According to DFT-PBEsol, BaBi2 (C2/m, No. 12) (remark: without LO-TO splitting) has a top zone-centre optical mode of 103 cm-1. According to DFT-r2SCAN, TaIr3Al2 (P4/mmm, No. 123) (at 5 GPa) has a unit cell dimension a of 2.900 Å, a lattice parameter c of 9.946 Å, a density ρ of 16.11 g/cm^3, a mean nearest-neighbour (NN) spacing of 2.600 Å, a shortest Al–neighbor distance in the first coordination shell of 2.559 Å and a longest Al–X distance (X = first-shell neighbor) of 2.568 Å. According to DFT-r2SCAN, Ge5Se7 (C2/m, No. 12) (+1% axial strain in the [100] direction) has a longest Ge–X distance (X = first-shell neighbor) of 3.323 Å and a mean lateral strain ε_lat of -0.279 %. At the DFT-PBEsol level, Na2AlGaS4 (C2) shows a m_e* of 0.35 mₑ. At the DFT-HSE06 level, CsKZn2Sb2 (P-3m1, No. 164) shows a formation energy from the elements of -0.48 eV/atom. At the DFT-r2SCAN level, Bi2GeO5 (Cmc21, No. 36) (under biaxial strain of +2% in the (100) plane, other dimensions fixed) shows a mean nearest-neighbour (NN) spacing of 1.957 Å, a shortest O–neighbor distance in the first coordination shell of 1.740 Å and a longest O–X distance (X = first-shell neighbor) of 2.817 Å. At the TASK level, BaSr3O8 (Pmm2, No. 25) (+1.12% [001]/[100] shear strain) shows a threshold energy for strong absorption (10 per micrometer) of 7.740 eV, a R at 589 nm of 5.279 %, a real refractive index (589 nm) of 1.597, a k (589 nm) of 0.000, a real refractive index (193 nm) of 1.740 and a k (193 nm) of 0.008. According to DFT-r2SCAN, TiCo2Si6 (P-3m1, No. 164) has a computed bandgap of 0.00 eV. According to MGGAC, Y2Si2Se7 (C2/m, No. 12) has an orientationally averaged effective hole mass (harmonic average) of 0.709 mₑ. According to DFT-r2SCAN, Zr2Pt3 (Cmcm, No. 63) has a formation energy from the elements of -1.16 eV/atom. According to DFT-r2SCAN, Fe2Co2Pd3 (R3m, No. 160) ((0001) in-plane biaxial strain of +2.4%) has a near-Fermi-level density of states (DOS, window half-width ≈ 0.2 eV) of 0.572 states/eV per atom, a spin polarization P close to the Fermi level of -49.84 %, a highest spin magnetic moment among all atomic sites of 3.208 μ_B, a strain energy of 13.70 meV atom⁻¹ and an average of the two in-plane principal stresses (tension taken as positive) of 6.659 GPa. According to DFT-r2SCAN, CuAlTe2 (I-42d) has a m_e* of 0.14 mₑ. According to SCAN, Sc2Se (P63mc) has a near-Fermi-level density of states (DOS, window half-width ≈ 0.2 eV) of 1.074 states/eV per atom. At the DFT-r2SCAN level, Hf4FeIr3 (I4/mmm, No. 139) (remark: doubtful) shows an average volume per atom of 17.1 Å³ per atom. At the SevenNet-0 (machine-learned potential) level, La3ZnN (P4/mmm, No. 123) shows an average volume per atom of 25.2 Å³ per atom. According to DFT-PBEsol, CaFeIrGe2 (C2, No. 5) (remark: doubtful: it relaxed to a cell whose proportions differ from the given one's by over 8%) has a near-Fermi-level density of states (DOS, window half-width ≈ 0.4 eV) of 0.639 states/eV per atom, a spin polarization P close to the Fermi level of -30.27 %, a highest spin magnetic moment among all atomic sites of 1.154 μ_B and an energy per atom referenced to the I-4m2 atomic arrangement of -10.50 meV atom⁻¹. According to DFT-HSE06, TiVS2Se2 (P-6m2, No. 187) (remark: doubtful: it includes the strain energy of another functional's geometry) has a formation energy from the elements of -1.03 eV/atom. According to PET-OMat-S+D3(BJ) (machine-learned potential), Mg2SnZnSe4 (C2/m, No. 12) has an arithmetic mean of the Voigt and Reuss shear moduli of 34.82 GPa, a VRH Young's modulus of 88.14 GPa, a polycrystalline Poisson's ratio ν (Hill average) of 0.265, a longitudinal wave speed c_L in a polycrystal of 4.523 km s⁻¹, a transverse wave speed c_T in a polycrystalline solid of 2.556 km s⁻¹ and a Debye temperature derived from elastic moduli of 305.0 K. According to HSE03, L21 TiCu2Al ((111) in-plane biaxial strain of +2.4%) has a computed bandgap of 0.00 eV. According to PET-OMAD-S (machine-learned potential), Ta3Mo5 (P4/mmm, No. 123) has a formation energy from the elements of -0.16 eV/atom. At the DFT-PBEsol level, scheelite-type CaMoO4 (I41/a, No. 88) ((001) in-plane biaxial strain of -2%) shows a (001) out-of-plane strain of 1.657 %. At the DFT-r2SCAN level, NbRu3 (I4/mmm, No. 139) (-1.2% axial strain in the [001] direction) shows a near-Fermi-level density of states (DOS, window half-width ≈ 0.2 eV) of 1.030 states/eV per atom, a Fermi velocity averaged over the Fermi surface of 4.564 10⁵ m/s, a strain energy of 2.074 meV atom⁻¹ and a σ (uniaxial, tension positive) of -3.147 GPa. At the SOGGA level, Ta3Co7FeAl (P3m1, No. 156) shows a formation energy from the elements of -0.29 eV/atom. At the DFT-HSE06 level, Pt2CoAl4 (P4/mmm, No. 123) shows a transverse wave speed c_T in a polycrystalline solid of 2.849 km s⁻¹ and a Debye temperature derived from elastic moduli of 384.6 K.